* ZrMo2S6 (space group Cm): PBE+D3(BJ) DOS near E_F (about ±0.2 eV) 0.605 states/eV per atom
* Cr₃MnGaAl (space group P4mm), (110) surface plane, 8.2 Å slab: LDA (remark: doubtful) DOS near E_F (about ±0.2 eV) 0.806 states/eV per atom